Calculations on cubic Al$_{3}$Co$_{4}$Si$_{4}$ (#217) with DFT (r2SCAN) yield an average DOS within approximately ±0.4 eV of the Fermi level of 0.333 states/eV per atom.
Calculations on trigonal In$_{2}$GaAsSb$_{2}$ (#156) with SevenNet-0+D3(BJ) (machine-learned potential) yield a stiffness matrix element C44 of 12.98 GPa, a Hill-averaged Poisson ratio of 0.361, an empirical-model Hv of 2.046 GPa, a v$_{L}$ (polycrystal) of 3.343 km s⁻¹, an isotropic aggregate V$_{S}$ of 1.559 km s⁻¹ and an elastic-constant Debye temperature T$_{D}$ of 166.9 K.
With DFT (LDA), we obtain for monoclinic In$_{5}$N$_{2}$PSbAs (#8) a theoretical energy band gap of 0.00 eV.
Calculations on rhombohedral Sc$_{6}$WO$_{12}$ (#148) with DFT (PBEsol) (remark: without LO-TO splitting) yield an ω$_{max}$(Γ) of 824 cm^-1.